First-principles data

[DFT-r2SCAN] BaCu(PO4)F (P2_12_12_1, #19): mean Bader charge (Ba) = 1.71 e, mean Bader charge (Cu) = 1.29 e, mean Bader charge (P) = 3.86 e, mean Bader charge (O) = -1.52 e, mean Bader charge (F) = -0.79 e
[DFT-r2SCAN] ScPd3In2 (P4/mmm, #123): plasma frequency = 5.75 eV, rms Fermi velocity = 7.26 ×10⁵ m/s, resistivity times mean free path = 11.2 ×10⁻¹⁶ Ω m², lowest plasma frequency = 5.11 eV, highest plasma frequency = 6.04 eV, resistivity times mean free path along best axis = 10.9 ×10⁻¹⁶ Ω m²
[DFT-r2SCAN] AgZn6Ga2 (Immm, #71): plasma frequency = 6.49 eV, rms Fermi velocity = 11.5 ×10⁵ m/s, resistivity times mean free path = 14.0 ×10⁻¹⁶ Ω m², lowest plasma frequency = 5.81 eV, highest plasma frequency = 7.24 eV, resistivity times mean free path along best axis = 11.4 ×10⁻¹⁶ Ω m²
[DFT-HSE06] NaAg2AuCl8 (P2/m, #10): computed least direct gap = 1.69 eV, computed band gap with spin-orbit coupling = 1.62 eV
[r2SCAN+rVV10] CsSn3Br7 (C2/m, #12): formation energy = -1.03 eV per atom
[DFT-r2SCAN] aluminogermanate sodalite Li4Al3Ge3O12I: electron density of states mass = 0.47 m_e, effective density of conduction states at 300 K = 8.1e+18 per cm³, distance to the next conduction band = 1.49 eV, hole mass = 29 m_e, hole density of states mass = 31 m_e, effective density of valence states at 300 K = 4.4e+21 per cm³
[DFT-r2SCAN] Ca2ScRh4Sb3 (P-4m2, #115): nearest neighbours (Rh–Sb) = 2.56 Å, nearest neighbours (Sc–Rh) = 2.67 Å, nearest neighbours (Ca–Sb) = 3.28 Å
[DFT-r2SCAN] SrY2Ag3 (P4/mmm, #123): states at the Fermi level = 0.73 per eV per atom
[DFT-HSE06] PaHTeBr (R3m, #160): sizes of the largest moments within atomic spheres (Pa) = 0.78 μB
[r2SCAN with spin–orbit coupling] La2CdPdO6 (P2_1/c, #14): valence spin splitting = 0.00 meV, valence spin splitting coefficient α = 0.00 eV Å, conduction spin splitting = 0.00 meV, conduction spin splitting coefficient α = 0.00 eV Å
[DFT-r2SCAN] LiSn2SeS3 (R-3m): reflectance (450 nm) = 28 %, reflectance (550 nm) = 25 %, reflectance (633 nm) = 21 %, reflectance (650 nm) = 20 %
[DFT-r2SCAN] Ca2FeAlPO3 (P4/nmm, #129): magnetic moment = 0.00 μB per atom
[DFT-r2SCAN] Mg15Mn (P-6m2, #187): formation energy = 0.02 eV per atom
[r2SCAN+rVV10] TaSe3 (P2_1/m, #11): elastic constant (C46) = 18.8 GPa
[r2SCAN+rVV10] LaAgSe2 (R-3m, #166): field gradient Vzz (Ag) = 2.06 ×10²¹ V/m², field gradient's asymmetry (Ag) = 0.00, field gradient Vzz (La) = 6.03 ×10²¹ V/m², field gradient's asymmetry (La) = 0.00, quadrupole coupling size (La) = 30.0 MHz, highest NQR line (La) = 6.44 MHz
[DFT-r2SCAN] Cs2K4Cu2O5 (C2/m): electron effective mass = 15.00 electron masses
[DFT-r2SCAN] Zr2ZnP (P2_1/m, #11): formation energy = -0.97 eV per atom
[r2SCAN+rVV10] Ta2MoSe6 (C2/m, #12): interband ε2 (3 eV) = 8.0, interband ε2 (5 eV) = 11
[DFT-r2SCAN] Ta4V2Ge3C3 (C2/c): mean Bader charge (Ta) = 1.53 e, mean Bader charge (V) = 1.25 e, mean Bader charge (Ge) = -0.92 e, mean Bader charge (C) = -1.95 e
[DFT-HSE06] Li4GaRh3O8 (R-3m): computed band gap = 3.37 eV
[r2SCAN+rVV10] Rb2MnPo2S6 (P6_3/mcm, #193): other spins edge below the valence band top = 0.56 eV, other spins edge above the conduction band bottom = 0.09 eV
[DFT-r2SCAN] Ca2MgScS4 (P2/m, #10): volume = 20.1 Å³ per atom
[DFT-r2SCAN] Sc6AuZn5 (Cmmm): nearest neighbours (Sc–Zn) = 2.84 Å, nearest neighbours (Sc–Au) = 2.89 Å
[DFT-r2SCAN] YbPdAl (Pnma, #62): unscreened plasma energy of free electrons = 3.25 eV, least unscreened plasma energy over polarisations = 1.90 eV, lowest plasmon = 14.29 eV, plasmonic quality −ε1/ε2 at 633 nm = 0.23, sunlight absorbed by an opaque piece = 35 %, daylight through a 10 nm film = 26 %
[DFT-r2SCAN] Zr3TiN (Pm-3m): interband ε2 (3 eV) = 16, interband ε2 (5 eV) = 6.5
[DFT-r2SCAN] CaCoC (P-1, #2): quadrupole coupling size (Co) = 66.0 MHz, highest NQR line (Co) = 14.1 MHz, field gradient Vzz (C) = -3.20 ×10²¹ V/m², field gradient's asymmetry (C) = 0.76
[DFT-r2SCAN] YInGaSn (Pmmm, #47): interband ε2 (0.5 eV) = 99, interband ε2 (0.75 eV) = 60, interband ε2 (1 eV) = 43, interband ε2 (1.25 eV) = 34, interband ε2 (1.5 eV) = 34, interband ε2 (2 eV) = 28
[DFT-r2SCAN] BaAg2In2 (I4/mmm, #139): resistivity times mean free path along worst axis = 20.8 ×10⁻¹⁶ Ω m²
[r2SCAN shifted to the HSE06 gap] Hf2N2Se (Immm): refractive index at long wavelengths = 2.66, electronic permittivity = 7.07, refractive index at 589 nm = 2.82, birefringence at long wavelengths = 0.355, birefringence at 589 nm = 0.454, Abbe number = 13
[DFT-r2SCAN] Bi3BS6 (Cmc21): elastic constant (C44) = 9.5 GPa, elastic constant (C55) = 13.5 GPa, elastic constant (C66) = 15.5 GPa
[DFT-HSE06] BaEuAl4O8 (P-31m, #162): computed least direct gap = 2.21 eV
[DFT-r2SCAN] Mg6NiRh5 (Immm, #71): mean Bader basin volume (Mg) = 5.2 Å³, mean Bader basin volume (Ni) = 19.8 Å³, mean Bader basin volume (Rh) = 24.9 Å³